Compound; Space group; System; Method; Volumetric mass density [g/cc]; Energy of cohesion [eV atom⁻¹]; D(EF) [per eV per atom]
Pd2Cu12Bi3; C2; no spin; r2SCAN+rVV10; 10.11; 3.87; 0.347